According to DFT (PBEsol), CaAl2P2 (R-3m) has a second-order elastic constant C44 of 42.29 GPa, a Poisson's ratio (Voigt–Reuss–Hill average) of 0.232, an aggregate compressional wave velocity VP of 7.338 km/s, a vt (polycrystal) of 4.338 km/s and a ΘD (elastic) of 518.8 K.